Calculated properties

With RPBE on r²SCAN geometries, we obtain for Pd diffusion by exchange with a vacancy in titanium aluminum carbide Ti2AlC (P6_3/mmc, No. 194) (substitutional on the Al site, paired with V_Al) (remark: not checked against measurements) a solute–vacancy binding enthalpy at 0 K (positive when the pair is bound) of 0.16 eV.